First-principles data

Crystal  Space group  Case  Functional  Extinction ratio of the wire-grid polarizer at 310 nm [dB]  Wire grid polariser transmission at 310 nm [%]
Nb7V2O10  P4/mmm  gap: HSE06, wavelength: 310, period: 100, width: 30, height: 150  Meep, on r2SCAN+U  21.0  57